Calculated properties

[WC] ZrNbN2 (P63mc, No. 186), neutral interstitial hydrogen atom, cell size N_atoms = 32: density of states within about 0.4 eV of the Fermi level = 0.347 states/eV per atom
[DFT-r2SCAN] A15 V3Sb (Pm-3n), Ge substituting for Sb, 1 in 8: substitution energy = -0.37 eV
[mBEEF] Al2BAs3, (010) slab, film thickness ~11 Å, plane indexed on the ordered lattice, P replacing the outermost As atoms: electron affinity = 3.95 eV
[MS-PBEl] Sc3As2Te (P63/mmc, No. 194), selenium on the tellurium site, sublattice concentration 1/8 (remark: doubtful: it includes the strain energy of another functional's geometry): substitution energy = -0.62 eV